{"compound": "WSeTe", "space_group": "P63mc, hexagonal", "system": "+1.5% biaxial strain in the (0001) plane, other dimensions held", "method": "PBE+D3(BJ)", "lowest zone-centre optic mode frequency (negative when imaginary) [cm^-1]": 25.52}